Computed values

Formula & Space group & Case & Theory & Remark & Result \\
\hline
hexagonal boron nitride & - & B-site Be next to a vacant N site, at the measured lattice, charge +1, spin 1/2, about Cs symmetry, nucleus: N with 3 B at 1.38 to 1.48 Å, 1.38 Å from the atom with the most spin, mean of 2 alike, the higher in isotropic coupling's size of 2 such & DD-PBE0 on HSE06 geometries & this charge is never the stable one & isotropic hyperfine parameter A_iso of ¹⁴N 7.12 MHz; ¹⁴N anisotropic hyperfine constant b (A∥ = a + 2b) 2.24 MHz; net spin within the atom's Voronoi cell 0.026 electrons \\
wurtzite aluminium nitride & P63mc, no. 186 & Al-site Zn next to Al-site Zn, charge -1, spin 1/2, about Cs symmetry, nucleus: N with 2 Al at 1.86 Å and 2 Zn at 2.03 to 2.10 Å, with the most spin & DD-PBE0 on HSE06 geometries & - & isotropic hyperfine parameter A_iso of ¹⁴N 15.1 MHz; ¹⁴N anisotropic hyperfine constant b (A∥ = a + 2b) 28.1 MHz; CQ(¹⁴N) 5.30 MHz; net spin within the atom's Voronoi cell 0.584 electrons \\
rutile stannic oxide & - & O-site N next to O-site N, charge +1, spin 1/2, about C1 symmetry, nucleus: N with 1 N at 1.42 Å and 3 Sn at 2.14 to 2.23 Å, part of the defect, 1.42 Å from the atom with the most spin & r²SCAN on HSE06 geometries & this charge is never the stable one; in a test radical the isotropic part was over 25% off the all-electron value & isotropic hyperfine parameter A_iso of ¹⁴N 8.14 MHz; ¹⁴N anisotropic hyperfine constant b (A∥ = a + 2b) 9.50 MHz \\
monoclinic HfO2 & P21/c & N on O's site next to Sn on Hf's site, charge +2, spin 1/2, on the O site with 3 Hf at a mean 2.08 Å, about C1 symmetry, nucleus: N with 1 O at 1.39 Å and 2 Hf at 2.14 to 2.24 Å, part of the defect and with the most spin & r²SCAN on HSE06 geometries & in a test radical the isotropic part was over 25% off the all-electron value & isotropic hyperfine parameter A_iso of ¹⁴N 58.4 MHz; ¹⁴N anisotropic hyperfine constant b (A∥ = a + 2b) 40.6 MHz \\
hexagonal gallium(III) nitride & - & N-site As next to a H interstitial, charge 0, spin 1/2, about Cs symmetry, nucleus: N with 4 Ga at 1.90 to 1.96 Å, 1.96 Å from the atom with the most spin, mean of 2 alike & PBEsol on HSE06 geometries & this charge is never the stable one & isotropic hyperfine parameter A_iso of ¹⁴N 28.7 MHz; ¹⁴N anisotropic hyperfine constant b (A∥ = a + 2b) 2.70 MHz; net spin within the atom's Voronoi cell 0.063 electrons \\
cubic yttrium(III) oxide & Ia-3, no. 206 & O-site N next to Y-site Si, charge +3, spin 1/2, on the Y site with 6 O at a mean 2.28 Å, about C1 symmetry, nucleus: N with 1 O at 1.38 Å, 1 Si at 1.81 Å and 1 Y at 2.48 Å, part of the defect and with the most spin & r²SCAN on HSE06 geometries & in a test radical the isotropic part was over 25% off the all-electron value & isotropic hyperfine parameter A_iso of ¹⁴N 55.6 MHz; ¹⁴N anisotropic hyperfine constant b (A∥ = a + 2b) 39.0 MHz \\
alpha-aluminium oxide & R-3c, no. 167 & Al-site Hf next to O-site N, charge +1, spin 1/2, about C1 symmetry, nucleus: N with 3 Al at 1.91 to 2.06 Å and 1 Hf at 2.16 Å, part of the defect and with the most spin & r²SCAN on HSE06 geometries & in a test radical the isotropic part was over 25% off the all-electron value & isotropic hyperfine parameter A_iso of ¹⁴N 45.7 MHz; ¹⁴N anisotropic hyperfine constant b (A∥ = a + 2b) 37.5 MHz \\
sinoite (disilicon dinitride oxide) & - & N on the O site next to N on the O site, charge +1, spin 1/2, about Cs symmetry, nucleus: N with 3 Si at 1.71 to 1.74 Å, 3.66 Å from the atom with the most spin, mean of 2 alike & PBEsol on HSE06 geometries & - & isotropic hyperfine parameter A_iso of ¹⁴N 3.49 MHz; ¹⁴N anisotropic hyperfine constant b (A∥ = a + 2b) 0.85 MHz; CQ(¹⁴N) -2.02 MHz; net spin within the atom's Voronoi cell 0.016 electrons \\
beta-trisilicon tetranitride & - & Si-site Hf next to a vacant N site, charge 0, spin 1/2, on the N site with 3 Si at a mean 1.73 Å, about Cs symmetry, nucleus: N with 2 Si at 1.71 Å and 1 Hf at 2.07 Å, 2.07 Å from the atom with the most spin & PBEsol on HSE06 geometries & - & isotropic hyperfine parameter A_iso of ¹⁴N 0.14 MHz; ¹⁴N anisotropic hyperfine constant b (A∥ = a + 2b) 2.52 MHz; net spin within the atom's Voronoi cell 0.057 electrons \\
baddeleyite (zirconium oxide) & - & O-site N next to Zr-site Nb, charge +1, spin 1/2, on the O site with 3 Zr at a mean 2.09 Å, about C1 symmetry, nucleus: N with 1 Nb at 2.02 Å and 2 Zr at 2.19 to 2.25 Å, part of the defect and with the most spin & DD-PBE0 on HSE06 geometries & this charge is never the stable one & isotropic hyperfine parameter A_iso of ¹⁴N 17.5 MHz; ¹⁴N anisotropic hyperfine constant b (A∥ = a + 2b) 35.8 MHz; CQ(¹⁴N) 6.03 MHz; net spin within the atom's Voronoi cell 0.831 electrons \\
3C-SiC & F-43m & C on Si's site next to N on C's site, 3C polytype, charge 0, spin 1/2, about C3v symmetry, nucleus: N with 3 Si at 1.77 Å, part of the defect, 2.72 Å from the atom with the most spin & r²SCAN on HSE06 geometries & in a test radical the isotropic part was over 25% off the all-electron value & isotropic hyperfine parameter A_iso of ¹⁴N 15.6 MHz; ¹⁴N anisotropic hyperfine constant b (A∥ = a + 2b) 0.58 MHz \\
tetragonal germanium oxide & - & O-site F next to O-site N, charge +1, spin 1/2, about C2v symmetry, nucleus: N with 3 Ge at 1.89 to 1.97 Å, part of the defect and with the most spin & HSE06 hybrid DFT & - & isotropic hyperfine parameter A_iso of ¹⁴N 35.7 MHz; ¹⁴N anisotropic hyperfine constant b (A∥ = a + 2b) 42.7 MHz; CQ(¹⁴N) 3.51 MHz; nuclear quadrupole coupling asymmetry η 0.13; net spin within the atom's Voronoi cell 0.895 electrons; local s-channel spin population (PAW-sphere projection) 0.024 electrons \\